DFT results

CuIn (R-3m) (at 10 GPa) was studied in PET-MAD-S 1.6 (machine-learned potential), where its volume equals 15.9 Å³ per atom.

HfTaN$_2$ (P-6m2) was studied in rSCAN, where its volume equals 11.0 Å³ per atom.